the reaction Rh(CH2CHCH2)(CO)2(g) + 7/2 O3(g) → Rh(s) + 5 CO2(g) + 5/2 H2O(g) / CCSD(T) with measured sublimation enthalpies / reaction enthalpy at 298 K: -29.90 eV
ferroelectric orthorhombic HfO2, Ti(Hf) center, charge -1, spin 1/2, about C1 symmetry, nucleus: O with 1 Ti at 2.03 Å and 2 Hf at 2.10 Å, 2.03 Å from the atom with the most spin / DD-PBE0 on HSE06 geometries (remark: the electron may be partly the host's own) / isotropic ¹⁷O hyperfine coupling a: 3.61 MHz / axial ¹⁷O hyperfine coupling b (A∥ = a + 2b): -1.75 MHz / quadrupole coupling eQVzz/h of ¹⁷O: 1.93 MHz / net spin on the atom (in its Voronoi cell): 0.012 electrons
Ge(110), with one F on each top Ge atom, etch step (*Ge)GeF3 + Br(g) → *Ge• + GeBrF3(g) (Br• breaking the last Ge-Ge back bond; once the site has reacted with 2 F2), 1.36 nm² cell / RPBE//r2SCAN+rVV10 (remark: r2SCAN+rVV10 missed its lab check on barriers; semilocal DFT tends to lower or remove radicals' barriers) / activation barrier (from the adsorbed state): 0.36 eV
P on the Si site near the interface of Si4O5N2 on Si(001), 1.6 Å into the amorphous Si4O5N2 from interface 2, at a site bonded to 1 N + 3 O / HSE06 hybrid DFT (remark: one site in one model) / net spin moment (charge state -1): 0.00 μB / length of the P atom's shortest bond, to O (charge state -1): 1.628 Å / intrinsic atomic orbital (IAO) charge of the P atom (charge state -1): 1.19 e
Si–O bond cleavage by aqueous H2F3⁻ in the low-k organosilicate cluster model Si(OSiH3)2(CH3)-OSiH3, 3 further explicit waters, etchant at 1 mol/L, associative path / r2SCAN-D4/SMD//B3LYP-D4 (remark: this method missed its lab check) / Gibbs energy of the intermediate relative to the separated reactants (adduct, 25 °C): 46.9 kJ/mol
neutral aqueous hydrolysis of SiF3–N(CH3)2 (a cluster mimicking SiCN) at the Si–N bond, 3 further explicit waters, in pure water, associative path / DLPNO-CCSD(T)/CBS//B3LYP-D4 plus ωB97M-V/SMD solvation (remark: this method missed its lab check; ωB97M-V's Si-N barriers are far below those from measured etch rates) / Gibbs energy barrier at 25 °C (largest rise from the reactants or any minimum reached first): 46.1 kJ/mol / log10 of the Eyring rate per bond in s⁻¹ (25 °C, in pure water): 4.7
γ-InSe:Ge (R3m) with 6.25% of In replaced by Ge (1.1 × 10^21 cm^-3), bulk layered crystal, periodic array of neutral dopants, site beside 3 Se and 1 In (in its layer's upper half, along z), at the undoped r2SCAN+rVV10 lattice, site symmetry 3m, no spin-orbit coupling / TASK on r2SCAN+rVV10 geometries (remark: not checked against measurements; another form is close in energy, and other methods may prefer it; its carriers are neither clearly free nor bound) / theoretical mean energy of the minority-spin impurity band in the gap (above the valence band edge): 1.44 eV / theoretical bottom of the minority-spin impurity band in the gap (above the valence band edge): 0.79 eV / theoretical top of the minority-spin impurity band in the gap (above the valence band edge): 1.73 eV / filling of the minority-spin impurity band in the gap: 21 % / share on Ge of the minority-spin impurity band in the gap: 25 % / share on Ge's neighbors of the minority-spin impurity band in the gap: 51 %
isolated Pb_ad on Cl:Si(100)-(2×1) (one Si–Cl bond per dimer atom) / DFT (PBEsol) (remark: the same calculation in r2SCAN+rVV10 missed its lab check on metal adatoms; the adatom is metastable, as it's lower once it enters or rearranges the surface) / adsorption energy from the free atom (negative if bound): -1.946 eV